Task: estimate the r2SCAN meta-GGA result for Cr migration by the vacancy mechanism in V2AlC (space group P63/mmc) (on Al's site, paired with a vacancy of Al) (remark: not checked against measurements; activation energies built on it missed their lab check).
Answer: E<sub>m</sub> in the (001) plane 1.02 eV and E<sub>saddle</sub>,max (solute hops) − E<sub>min</sub> (solute–vacancy pair) 1.02 eV

Task: estimate the RPBE on r2SCAN geometries result for Cd migration by the vacancy mechanism in TiAl3 (space group I4/mmm) (on Al's site, paired with a vacancy of Al) (remark: not checked against measurements; an upper bound; activation energies built on it missed their lab check).
Answer: E<sub>m</sub> in the (001) plane 0.88 eV, upper bound on the migration barrier for three-dimensional diffusion 1.35 eV and E<sub>saddle</sub>,max (solute hops) − E<sub>min</sub> (solute–vacancy pair) 0.73 eV

Q: What does r2SCAN meta-GGA give for diffusion of the pair of substitutional Sb and a vacancy on Si sites in bulk fluorite CoSi2 (remark: not checked against measurements)?
A: The activation barrier for migration is 1.84 eV.

Q: What does RPBE give for diffusion of the pair of substitutional Mg and a vacancy on Ni sites along the Σ5 (310)[001] symmetric tilt grain boundary in CsCl-type NiAl (remark: not checked against measurements; a path might leave an antisite behind; a lower path may exist)?
A: The migration barrier E<sub>m</sub>, [1-30] direction is 3.92 eV, the lowest activation energy for migration along the boundary minus that in the bulk is -0.48 eV and the migration barrier in the easiest direction minus the bulk's, plus the segregation energy is -2.43 eV.